{"compound": "pristine copper (100) substrate", "system": "surface Cu atom (bonded to 8 Cu, and to N of the adsorbate; 0.2 Å above the adsorbate-free surface's top heavy atom; one of 3 alike) beside the adsorbed product of the step Ti(NMe2)4 → Ti(NMe2)3* + NMe2*, adsorption density 0.99 nm⁻²", "method": "r2SCAN ΔSCF on r2SCAN+rVV10 geometries", "remark": "its lab check passed, but had no case like this; the product may have lower forms", "BE(Cu 2p3/2) relative to the Fermi edge with single-line experimental calibration [eV]": 932.37, "Cu 2p3/2 BE shift from the substrate signal [eV]": -0.43, "initial-state component of the Cu 2p3/2 binding energy shift with respect to the substrate line [eV]": -0.38, "relaxation contribution to the Cu 2p3/2 chemical shift with respect to the substrate peak [eV]": -0.05}
{"compound": "Ti2AlN", "space_group": "P63/mmc", "system": "vacancy-mediated migration of Re, replacing aluminum, with an aluminum-site vacancy as its partner", "method": "RPBE on r2SCAN geometries", "remark": "not checked against measurements", "vacancy–solute binding energy, positive for attraction [eV]": 0.02}
{"compound": "4H-SiC", "space_group": "P63mc", "system": "P on Si's site next to interstitial F, 4H polytype, charge +1, spin 1/2, on the quasi-cubic site of Si, about C1 symmetry, nucleus: C with 4 Si at 1.87 to 1.89 Å, 2.68 Å from the atom with the most spin", "method": "HSE06 hybrid DFT", "remark": "this charge is never the stable one", "smallest-magnitude principal value of the ¹³C hyperfine tensor [MHz]": 31.7, "principal ¹³C hyperfine coupling constant of intermediate magnitude [MHz]": 31.9, "largest-magnitude principal value of the ¹³C hyperfine tensor [MHz]": 49.8, "core spin-polarisation contribution to the ¹³C Fermi contact term [MHz]": -5.64}
{"compound": "underdense amorphous InGaZnO4 of density 4.75 g/cm³", "system": "In atom (neighbours O at 2.11, 2.21, 2.23, 2.24 and 2.26 Å; nearest metal Zn at 2.96 Å; 1.99 Å from the defect) at an O vacancy holding one H (charge 0; as H on metal; the missing O was bonded to 3 In; nearest metals In at 1.8 Å, In at 2.0 Å, In at 2.2 Å, Zn at 3.1 Å and Zn at 3.3 Å)", "method": "LAK on r2SCAN geometries", "remark": "a learned potential made the glass; it may ionize in a larger cell; this form is never the stable one in HSE06", "site-projected s spin magnetisation (PAW sphere) [electrons]": 0.051, "p contribution to the atom's net spin in its projector augmented-wave (PAW) sphere [electrons]": 0.041, "local d spin magnetization in the PAW sphere [electrons]": 0.010}
{"compound": "amorphous In-Zn mixed oxide with a molar In-to-Zn ratio of 1:5", "system": "O atom (bonded to 1 In and 4 Zn at 2.01 to 2.31 Å), defect-free quenched configuration #5", "method": "r2SCAN with semicore states", "remark": "such values missed their lab check; a learned potential made the glass", "¹⁷O quadrupole coupling C_Q (eQV_zz/h) [MHz]": 2.41}
{"compound": "corundum (aluminum oxide)", "system": "V_O–Ge_Al, net spin moment: 0 μB for charge +3, 1 μB for charge +2, metastable defect configuration for charge +3", "method": "DD-r2SCAN", "remark": "one charge is never the lowest (negative U); the pair isn't bound at some charges", "trap level E_t − E_v (+2/+3) [eV]": 3.32, "trap depth E_c − E_t (+2/+3) [eV]": 6.83}
{"compound": "a shorted capacitor of polar (Pca21) Hf0.5Zr0.5O2 (001) between W(110) electrodes", "system": "8 cation planes thick, ordered alloy, bcc W strained to fit the film, abrupt single-domain model, polarization counted from cubic fluorite, with Mo in place of the metal of the electrode's first plane at its top interface, polarized toward the top interface", "method": "PBEsol on r2SCAN+rVV10 geometries", "remark": "the same calculation in HSE06 missed its lab check", "electron injection barrier at the electrode from which the polarization points away [eV]": 1.27, "n-type SBH (polarization into the interface) [eV]": 1.37, "p-type Schottky barrier with polarisation pointing away from the interface [eV]": 2.79, "Φ_p (P pointing toward the interface) [eV]": 2.68}
{"compound": "Al(N(CH3)2)F* -> AlF* + N(CH3)2* on D023-ZrAl3(110), Al terminated", "method": "harmonic transition-state theory on rev-vdW-DF2", "remark": "this method missed its lab check on barriers", "log10 of the rate constant of the forward reaction in s⁻¹ at 200 °C": 4.4, "log10 of the rate constant of the forward reaction in s⁻¹ at 300 °C": 6.0, "log10 of the rate constant of the forward reaction in s⁻¹ at 400 °C": 7.1, "log₁₀(k_−1/s⁻¹), reverse step, per site with θ = 1 for each reacting adsorbate, T = 300 °C": 7.0}
{"compound": "(100)-oriented CoO with a clean surface", "system": "reaction Co* + 2 Hacnac(g) → Co vacancy holding 2 H + Co(acnac)2(g) (acnac = 4-iminopent-2-en-2-olate) at a top Co atom (originally bonded to 5 O), lateral cell area of 1.42 nm²", "method": "r2SCAN+rVV10", "remark": "this method missed its lab check on which materials etch; a structure isn't fully relaxed; another spin state is close in energy", "energy of the overall reaction per atom removed [eV]": -0.68}
{"compound": "o-Hf0.5Zr0.5O2(100) on a-SiO2", "system": "O atom (bonded to 1 H at 1.01 Å, 1 Si at 1.71 Å and 1 Zr at 2.25 Å; bonded to the added H; 0.4 Å into the amorphous SiO2 from the interface) at an O vacancy with added 2 H (charge +4; 0.4 Å into the amorphous SiO2 from the interface) in a stack", "method": "PBEsol ΔSCF on HSE06 geometries", "remark": "atoms' shifts narrowly missed their lab check; one small model of the interface; the alloy is an ordered stand-in; the passivant doesn't stay bonded at the defect; includes this model's interface dipole", "O 1s core-level binding-energy shift relative to the mean line inside the defect-free orthorhombic Hf0.5Zr0.5O2 [eV]": 3.35, "initial-state part of the O 1s shift relative to the mean line inside the orthorhombic Hf0.5Zr0.5O2 without the defect [eV]": 2.23, "final-state binding-energy shift ΔE_final of O 1s w.r.t. the interior average of defect-free o-phase Hf0.5Zr0.5O2 [eV]": 1.12}
{"compound": "the reaction CH3OH* → CH2OH* + H* on Rh(111) precovered with 11.9 F per nm²", "system": "1.01 nm² cell", "method": "optB88-vdW//rev-vdW-DF2", "remark": "the same calculation in rev-vdW-DF2 missed its lab check on clean surfaces' barriers; the barrier may be too high, as the path starts above the reactants' lowest state; only an estimate, as no saddle converged", "activation barrier relative to the adsorbed reactant [eV]": 1.65}
{"compound": "rhombohedral AlLaO₃", "space_group": "R-3c", "system": "substitutional Bi impurity at the Al site, most favourable atomic arrangement for each defect charge", "method": "DD-r2SCAN", "remark": "rough, as the host's stress is far from linear; not checked against measurements", "lowest eigenvalue of the elastic dipole tensor in charge state +2, with the Fermi level at the VBM (positive for lattice expansion) [eV]": 22.7, "median eigenvalue of P_ij for q = +2 and E_F = E_v (positive = lattice expansion) [eV]": 26.2, "largest principal value of the elastic dipole tensor in charge state +2 with the Fermi level at the VBM (positive for lattice expansion) [eV]": 26.2}
{"compound": "amorphous In2O3", "system": "In atom (bonded to 5 O at 2.03 to 2.42 Å), defect-free quenched configuration #6", "method": "r2SCAN with semicore states", "remark": "such values missed their lab check, which had only other elements; a learned potential made the glass", "indium-115 quadrupolar coupling C_Q [MHz]": 149}
{"compound": "the reaction HCHO* → HCO* + H* on Ir(111) precovered with 7.8 Cl per nm²", "system": "1.03 nm² cell", "method": "optB88-vdW//rev-vdW-DF2", "remark": "the same calculation in rev-vdW-DF2 missed its lab check on clean surfaces' barriers; the layer rearranges into a higher form than its reference, and a lower one may exist; the search may have missed a lower arrangement of the layer; any barrier to entering the layer is left out", "E_a,app (from the gas-phase reactant) [eV]": 0.02}
{"compound": "unfunctionalized NiAl(110)", "system": "ordered monolayer of the phosphonic acid C11H25O3P (R-PO(OH)2 → RPO3H* + ½ H2, R = undecyl), 4.33 molecules/nm², 1 per cell", "method": "rev-vdW-DF2", "number of gauche dihedrals in the tail chains [per cell]": 0, "average number of bonds formed with the substrate [per molecule]": 2, "mean molecule–substrate oxygen–aluminum bond distance [angstrom]": 1.90}
{"compound": "baddeleyite (zirconium dioxide)", "system": "Y_Zr–Ti_Zr, charge 0, spin 1/2, about C1 symmetry, nucleus: Ti with 6 O at 1.85 to 2.14 Å, part of the defect, 2.85 Å from the atom with the most spin", "method": "r2SCAN on HSE06 geometries", "remark": "transition-metal guests' couplings missed their lab check; a lower, rearranged state exists; in a test radical the isotropic part was over 25% off the all-electron value", "⁴⁷Ti isotropic hyperfine coupling constant [MHz]": 1.57, "dipolar hyperfine constant T for ⁴⁷Ti (A∥ = a_iso + 2T) [MHz]": 0.07}